DFT results

| Formula | Case | Functional | Remark | Result |
|---|---|---|---|---|
| Cu_3 on clean α-Al2O3(0001) | lowest-energy structure found, unreacted with the surface | rev-vdW-DF2 | the same calculation in r2SCAN+rVV10 missed its lab check; the flat form isn't level | binding energy per atom against isolated adatoms (positive if bound) 1.08 eV; energy to detach one atom as an isolated adatom 1.13 eV; energy per atom relative to the bulk metal 1.45 eV; binding energy per atom against free atoms (positive if bound) 2.14 eV |
| Mo6 adsorbed on CH3-terminated α-cristobalite SiO2(101) (4.9 Si-CH3/nm²) | lowest-energy structure found, unreacted with the surface | rev-vdW-DF2 | the same calculation in r2SCAN+rVV10 missed its lab check; rests on an intact structure that is metastable against reacting with the surface | binding energy per atom against isolated adatoms (positive if bound) 3.50 eV; energy to detach one atom as an isolated adatom 4.80 eV; energy per atom relative to the bulk metal 3.03 eV; binding energy per atom against free atoms (positive if bound) 3.73 eV; energy to split into adsorbed clusters of 4 and 2 atoms 4.88 eV; energy to split into adsorbed clusters of 3 and 3 atoms 6.93 eV |
| Ru_2 on TiN(111):NH, with NH in all sites of the next N layer | lowest-energy structure found, unreacted with the surface | DFT (PBEsol) | the same calculation in r2SCAN+rVV10 missed its lab check; rests on an intact structure that is metastable against reacting with the surface; an idealized termination | binding energy per atom against isolated adatoms (positive if bound) -0.56 eV; energy to detach one atom as an isolated adatom -1.11 eV; energy per atom relative to the bulk metal 3.87 eV; binding energy per atom against free atoms (positive if bound) 3.89 eV |
| a 4-atom Pd cluster on bare tetragonal W2N(001), of the β-Mo2N type | lowest form found, unreacted with the surface | DFT (PBEsol) | the same calculation in r2SCAN+rVV10 missed its lab check; the surface is metastable, as it has a lower form | binding energy per atom against isolated adatoms (positive if bound) -0.13 eV; energy per atom relative to the bulk metal -0.27 eV; binding energy per atom against free atoms (positive if bound) 4.71 eV |
| a 6-atom Mo cluster on Co(0001) | lowest form found, unreacted with the surface | RPBE | the same calculation in r2SCAN+rVV10 missed its lab check; a larger cell may hold a lower, longer shape; rests on an intact structure that is metastable against reacting with the surface | binding energy per atom against isolated adatoms (positive if bound) 1.00 eV; energy to detach one atom as an isolated adatom 1.51 eV; energy per atom relative to the bulk metal 1.24 eV; binding energy per atom against free atoms (positive if bound) 4.41 eV; energy to split into adsorbed clusters of 4 and 2 atoms 1.37 eV; energy to split into adsorbed clusters of 3 and 3 atoms 1.23 eV |
| cluster of 5 Bi atoms on a WSe2 monolayer | lowest-energy structure found, unreacted with the surface | r2SCAN+rVV10 | this method missed its lab check | binding energy per atom against isolated adatoms (positive if bound) 1.72 eV; energy to detach one atom as an isolated adatom 1.25 eV; binding energy per atom against free atoms (positive if bound) 2.01 eV; energy to split into adsorbed clusters of 3 and 2 atoms 2.34 eV |
| Co_3/θ-TaN(0001):NH (1 ML, on the next N sites) | lowest-energy structure found, unreacted with the surface | RPBE | the same calculation in r2SCAN+rVV10 missed its lab check; an idealized termination | binding energy per atom against isolated adatoms (positive if bound) 0.66 eV; energy per atom relative to the bulk metal 1.69 eV; binding energy per atom against free atoms (positive if bound) 2.66 eV |
| a 4-atom Rh cluster on a free monolayer of MoS2, with one top S in 16 missing | lowest form found, unreacted with the surface | DFT (PBEsol) | the same calculation in r2SCAN+rVV10 missed its lab check; each separated part has a vacancy of its own; rests on an intact structure that is metastable against reacting with the surface | binding energy per atom against isolated adatoms (positive if bound) -0.33 eV; energy to detach one atom as an isolated adatom -0.69 eV; energy to split into adsorbed clusters of 2 and 2 atoms 0.20 eV |